crystal	symmetry	system	theory	remark	result
Au2SnSb2	R-3m	neutral Cu interstitial defect, supercell size: 35 atoms, reference: pure elements	WC	doubtful: it includes the strain energy of another functional's geometry	formation energy E_f 0.41 eV
(110) MgSc5Ni4 surface	P4/mmm	thickness t = 8.9 Å	HISS	-	WF 3.40 eV
MoCo3	I4/mmm	-	DFT-r2SCAN	-	lattice parameter a 3.597 angstrom; c 7.093 angstrom
Hg3PI3	Pm	substitutional Tl impurity at the Hg site (2-fold site), 1 in every 12 substituted	DFT-PBEsol	doubtful: the moment doesn't fit the electron count, so bands are partly filled on this k-mesh	total magnetic moment per cell 0.750 Bohr magnetons; largest single-site spin moment (m_max) 0.133 Bohr magnetons
RuRh2Ga3	P-3m1	-	rev-vdW-DF2	-	density of states within about 0.4 eV of the Fermi energy 0.276 states/eV per atom
SiSe2	P21/c	substitutional Re impurity at the Si site (site 2 of 2), 1 in every 8 substituted	vdW-DF-cx	-	total magnetic moment per cell 1 Bohr magnetons; largest single-site spin moment (m_max) 0.645 Bohr magnetons
AgInTe2	I-42d	Zn substituting for In, 1 in 8	DFT-r2SCAN	doubtful	ΔE_sub 0.48 eV
(001) MnPd10 surface	C2/m	thickness t = 17.7 Å	GAM	-	density of states within about 0.2 eV of the Fermi energy 1.591 states/eV per atom; electron spin polarization in an energy window around EF -16.47 %; largest single-site spin moment (m_max) 4.082 Bohr magnetons
Ti4Ni7AgAl4	P-43m	-	r2SCAN+rVV10	-	volume per atom 12.9 Å3/atom
Bi2Te3	-	neutral Bi vacancy (5-fold site) in a sheet, 30-atom supercell	DFT-HSE06	-	electron affinity 3.99 eV
Ca2BiTaO6	R-3	neutral O vacancy, 30-atom supercell	DFT-HSE06	doubtful: the cells may differ in a second way, such as a distortion that only some of them made, so their differences needn't come from the stated change	largest displacement of a host atom 0.982 angstrom
(100) Sc5Co surface	C2/m	thickness t = 20.3 Å	DFT-HSE06	-	calculated energy band gap 0.00 eV
BaYPt2P2	P-3m1	neutral P interstitial, 24-atom supercell	DFT-r2SCAN	-	density of states within about 0.4 eV of the Fermi energy 0.346 states/eV per atom
(100) WRuNi2 surface	I-4m2	thickness t = 7.4 Å	DFT-HSE06	-	calculated energy band gap 0.00 eV
(001) BaIr2 surface	P4332	thickness t = 10.0 Å	PBEsol+SOC	-	density of states within about 0.2 eV of the Fermi energy 0.731 states/eV per atom
(11-20) LaScNi2Si2 surface	P-3m1	thickness t = 4.1 Å	r2SCAN+rVV10	-	calculated energy band gap 0.00 eV